BLYP predicts that Sn4Pd5Ag6Cu (Fmm2, orthorhombic) (remark: doubtful: it includes the strain energy of another functional's geometry) has an energy of mixing ΔE_mix (reference states: Cu3Ag3Sn2 and Ag3Pd3Sn2, both in space group Pmm2) of -11.77 meV atom⁻¹.
BLYP gives Sn4Pd3Ag6Cu3 (Cm, monoclinic) (remark: doubtful: it includes the strain energy of another functional's geometry) an energy of mixing ΔE_mix (reference states: Cu3Ag3Sn2 and Ag3Pd3Sn2, both in space group Pmm2) of -14.96 meV atom⁻¹.